First-principles data

bare Mo(110), surface Mo atom (bonded to 10 Mo, and to O of the adsorbate; level with the adsorbate-free surface's top heavy atom; one of 2 alike) beside intact adsorbed acetone, coverage 0.89 per nm² by RPBE ΔSCF on r²SCAN+rVV10 geometries → core-level Mo 3d5/2 binding energy (from the Fermi level, calibrated to one measured line) 227.82 eV, core-level Mo 3d5/2 binding-energy shift (relative to the substrate's own line) -0.08 eV